| formula | system | functional | remark | result |
|---|---|---|---|---|
| t-Hf$_{0.5}$Zr$_{0.5}$O$_{2}$ (101) slab in vacuum (P42/nmc, 2 cation layers) | orientation given in the axes of a 3.6 × 3.6 × 5.2 Å cell, Hf planes alternating with Zr planes, both faces clean | one-shot HSE06 on r²SCAN+rVV10 orbitals and geometries | not checked against measurements; the k-mesh can miss a band edge | surface ionization potential on the side where the vacuum level lies higher 7.91 eV; ionisation energy I measured to the lower of the slab's two vacuum levels 7.87 eV; higher-vacuum-level-side electron affinity 2.20 eV; electron affinity relative to the lower of the film's two vacuum levels 2.16 eV; calculated energy band gap (counting any surface states) 5.71 eV |
| a free-standing (112) film of 8 cation layers cut from tetragonal (P42/nmc) HfO2 | indexed on a 3.6 × 3.6 × 5.2 Å cell, at +1.5% biaxial strain, bare | HSE06 on r²SCAN+rVV10 geometries | not checked against measurements; it may have no barrier to the lower form; only metastable; the k-mesh can miss a band edge | surface ionization potential on the side where the vacuum level lies higher 7.07 eV; ionisation energy I measured to the lower of the slab's two vacuum levels 6.24 eV; higher-vacuum-level-side electron affinity 2.27 eV; electron affinity relative to the lower of the film's two vacuum levels 1.43 eV; calculated energy band gap (counting any surface states) 4.80 eV |
| Pca2_1 ZrO$_{2}$ (101) slab in vacuum (8 cation layers) | polar axis along c, 3 HCl adsorbed on each surface per 37 Å² cell | r²SCAN+rVV10 | the same calculation in HSE06 missed its lab check; it may have no barrier to the lower form; sensitive to the arrangement of H; only metastable; the k-mesh can miss a band edge | depth of the bulk valence band maximum below the vacuum level of the positive polar face 8.62 eV; ionisation energy from the bulk band edge (polarisation's negative face) 8.99 eV |